{"formula": "molybdenum monophosphide", "sg": "P63/mmc, hexagonal", "xc": "GGA-PBE", "D(E) averaged from about 0.2 eV below to about 0.2 eV above E_F [states/eV per atom]": 0.428, "average Fermi velocity [10⁵ m/s]": 6.002}
{"formula": "ScYAl2O6", "sg": "P4/mmm", "xc": "r²SCAN", "remark": "doubtful: it includes the strain energy of another functional's geometry", "ΔH_f [eV atom⁻¹]": -3.4}